formula & space group & case & method & remark & surface energy σ [J m⁻²] \\
\hline
Sr$_3$MnN$_3$ & P6$_3$/m, No. 176 & (0001) surface, 5.2 Å thick & MACE-MPA-0 (machine-learned potential) & - & 0.52 \\
Sr$_2$Cu & I4/mcm, No. 140 & (101) surface, 10.3 Å thick & PET-OMat-S (machine-learned potential) & doubtful: the cells may differ in a second way, such as a distortion that only some of them made, so their differences needn't come from the stated change & 0.29 \\
Gd$_2$ZrO$_5$ & Cmcm, No. 63 & (001) surface, 5.4 Å thick & SevenNet-l3i5 (machine-learned potential) & - & 1.13 \\
Ti$_2$TaMo$_3$ & P3m1, No. 156 & (11$\bar{2}$0) surface, 6.8 Å thick & HSEsol & doubtful: it includes the strain energy of another functional's geometry & 2.81 \\
Cs2InBiI6 & R-3 & (10-10) surface, 5.1 Å film & DFT (LDA) & doubtful: it includes the strain energy of another functional's geometry & 0.18 \\
LaInO$_3$ & P6$_3$/mmc, No. 194 & (11$\bar{2}$0) surface, 7.6 Å thick & DFT-r2SCAN & - & 0.99 \\
CsPdTe & C2/m, No. 12 & (010) surface, 9.1 Å thick & SevenNet-0 (machine-learned potential) & - & 0.42 \\
LaInOSe$_2$ & Aem2, No. 39 & (110) surface, 7.9 Å thick & DFT-r2SCAN & - & 0.62 \\
TiAu$_2$ & I4/mmm, No. 139 & (101) surface, 12.7 Å thick & vdW-DF2 & doubtful: it includes the strain energy of another functional's geometry & 1.43 \\
SnSi$_3$CGe$_3$ & R3m, No. 160 & (11$\bar{2}$0) surface, 9.6 Å thick & DFT (LDA) & - & 1.36 \\
ZrPtGe & P6$_3$mc, No. 186 & (11$\bar{2}$0) surface, 8.6 Å thick & DFT-HSE06 & doubtful: it includes the strain energy of another functional's geometry & 2.06 \\
BaHfAu$_2$Ga$_2$ & P$\bar{6}$m2, No. 187 & (11$\bar{2}$0) surface, 8.9 Å thick & vdW-DF3-opt1 & doubtful: it includes the strain energy of another functional's geometry & 1.33 \\
Zr$_5$Ru & P4/mmm, No. 123 & (110) surface, 6.9 Å thick & DFT-HSE06 & doubtful: it includes the strain energy of another functional's geometry & 1.66 \\
Ta$_4$WMn$_5$ & P4/mmm, No. 123 & (110) surface, 8.5 Å thick & DFT-HSE06 & doubtful: it includes the strain energy of another functional's geometry & 3.57 \\
L12-ordered AgCu$_3$ & - & (111) surface, 6.4 Å thick & MS-B86bl & doubtful: it includes the strain energy of another functional's geometry & 1.24 \\
CaY$_3$Zr$_2$N$_6$ & C2/m, No. 12 & (100) surface, 14.2 Å thick & DFT-HSE06 & doubtful: it includes the strain energy of another functional's geometry & 1.27 \\